Computed values

hexagonal AlN (aluminium nitride) (space group P6₃mc), (101̄0) cleavage through a layer of substitutional Si on N sites, wurtzite-type, 1 Si per 4 planar primitive cells (1.62 at./nm²), electrically neutral cell, fracture through the 1.79 Å gap between atomic planes, Al and N in the outermost layer of each face by HSE06 on r2SCAN geometries (remark: not checked against measurements; may depend on the slab's thickness) => change in relaxed work of separation per Si atom (bulk-to-surface segregation energy, negative if embrittling) -4.98 eV, relative change in relaxed W_sep vs. the pure crystal -27.6 %, relaxed cleavage energy (sum over both faces) 3.38 J/m2